Simulation summary

| Crystal | Space group | Functional | Result |
|---|---|---|---|
| Cr2 Ir1 O6 | P42/mnm, No. 136 | r2SCAN | cell volume per atom 9.9 Å^3/atom |
| N2 O7 Pt1 | P21/m, No. 11 | r²SCAN+rVV10 | magnetization M 0.00 μB per atom |